First-principles data

Formula  Symmetry  Case  Theory  Result  measured
AlBiO3  #26  -  r2SCAN meta-GGA  density 7.92 g/cm³; energy above competing phases 52 meV/atom; cohesive energy 5.14 eV/atom  AlBiO3 (perovskite, R3c): density = 8.201 g/cm³ (from unit-cell volume)
Ti4Nb2WSb  I4/mmm  -  r2SCAN meta-GGA  density 8.20 g/cm³; energy above competing phases 124 meV/atom; cohesive energy 5.38 eV/atom; states at Fermi level 1.04 per eV per atom  -
Hf2MnN4  #227  -  r2SCAN meta-GGA  bulk modulus 188 GPa  -
In2ScNa3S6  #12  -  r2SCAN meta-GGA  bulk modulus 54 GPa  -
MoTaO4  #65  -  r2SCAN meta-GGA  bulk modulus 233 GPa  -
Zr15N16  P-1  -  r2SCAN meta-GGA  volume 12.3 Å³ per atom  -
Cu23ZnAs7PoS32  P1  -  r2SCANh  density 4.61 g/cm³; energy above competing phases 21 meV/atom  -
Ta7OsK8O23N  #99  -  r2SCAN meta-GGA  net moment 0.00 μB per atom  -
GaNi12Te20Cl3  #12  (001)-oriented surface, nonmagnetic calculation  r2SCAN+rVV10  surface energy 0.07 J/m²  -
ZnSiP2  Pna21  -  r2SCAN meta-GGA  volume 18.9 Å³ per atom  -
NbHf3Si4As4  #12  (001)-oriented surface, slab: large  RPBE  adsorption energy of H by RPBE -0.17 eV; adsorption energy of OH by RPBE 0.33 eV; adsorption energy of H less that of OH by RPBE -0.50 eV  -
Ca7PtGa16Se16S16  P2  -  r2SCANh  calculated band gap 2.63 eV  -